DFT results

[PBEsol ΔSCF on r2SCAN+rVV10 geometries] bare AlN(10-10) surface, B atom (in B2H6; bonded to 3 H, and to N of the surface) of reacted B2H6 (rearranged), surface concentration Γ = 1.08 nm⁻² (remark: its lab check passed, but had no case like this; other products may be lower): B 1s core-level binding energy (CLBE, from the surface's pre-adsorption vacuum level, aligned to one measured peak) = 195.07 eV
[HSE06 ΔSCF on r2SCAN+rVV10 geometries] bare 4H-SiC(11-20), B atom (in BCl2; bonded to 2 Cl, and to C of the surface) of reacted BCl3 (split into BCl2 (on C and Si) and Cl (on Si)), coverage 0.93 per nm² (remark: its lab check passed, but had no case like this; other products may be lower; less sure, as electrons probably drifted into a level that the hole pulls down): B 1s core-level binding energy (CLBE, from the surface's pre-adsorption vacuum level, aligned to one measured peak) = 197.23 eV
[r2SCAN ΔSCF on r2SCAN+rVV10 geometries] pristine Cu(111), B atom (in BI; bonded to I, and to 3 Cu of the surface) of reacted BI3 (split into BI (on Cu) and 2 × I (on Cu)), surface concentration Γ = 1.14 nm⁻² (remark: its lab check passed, but had no case like this; other products may be lower): B 1s BE (vs. E_F, one-point calibration to experiment) = 188.97 eV
[PBEsol ΔSCF on r2SCAN+rVV10 geometries] pristine Co(0001), B atom (in B2H5; bonded to 3 H and B, and to 3 Co of the surface) of the adsorbed product of the step B2H6 → H* + B2H5* (B2H6 dissociates at its B-H bond), surface concentration Γ = 1.19 nm⁻² (remark: its lab check passed, but had no case like this; the product may have lower forms): B 1s BE (vs. E_F, one-point calibration to experiment) = 189.79 eV